According to r²SCAN, HfNbC$_{2}$ (R3m, no. 160) has a density of electronic states g(E) within roughly 0.2 eV on either side of the Fermi level of 0.498 states/eV per atom and an average Fermi velocity of 3.130 10⁵ m/s. At the SevenNet-l3i5 (machine-learned potential) level, Cs$_{2}$ZrBr$_{5}$I (I4mm, no. 107) (+1.6% equibiaxial strain in (100)) shows an energy difference ΔE with respect to the unstrained lattice of 1.003 meV per atom and a mean biaxial stress (tension positive) of 0.239 GPa. According to GGA-PBEsol, BaAgN$_{2}$ (P4/mmm, no. 123) (remark: without LO-TO splitting) has an ω$_{max}$(Γ) of 526 cm⁻¹. At the LDA (VWN) level, MnTe2 (P-3m1) shows a density of electronic states g(E) within roughly 0.2 eV on either side of the Fermi level of 0.679 states/eV per atom, an average Fermi velocity of 3.885 10⁵ m/s, a spin polarisation in the vicinity of the Fermi level of 5.82 % and a largest atomic spin magnetic moment of 3.247 μ_B. In experiments on MnTe2 (cubic, Pa-3), the ordered moment is 5 μB (for Mn, 4.2 K). At the GGA-PBEsol level, LaYNb$_{2}$O$_{8}$ (I-4, no. 82) (remark: without LO-TO splitting) shows an ω$_{max}$(Γ) of 790 cm⁻¹. According to r²SCAN, La2Sc2Sn2N (I4/mmm) has an E$_{form}$ of -1.26 eV per atom. At the PBEsol+D3(BJ) level, B$_{4}$As$_{3}$N (P-43m, no. 215) shows an E$_{mix}$ (ref. BN and BAs, both F-43m) of 440.5 meV per atom. At the r²SCAN level, ordered Al$_{0.5}$Ga$_{1.5}$SiO$_{5}$ (Pnn2, no. 34) shows an E$_{form}$ of -2.61 eV per atom.